Computed values

At the RPBE level, InNiLa(210) surface [Pnma] shows a RPBE molecular adsorption energy of N2 of -0.35 eV. According to RPBE, NiLa2Si2(010) surface [Cmcm] has a RPBE molecular adsorption energy of N2 of -1.27 eV.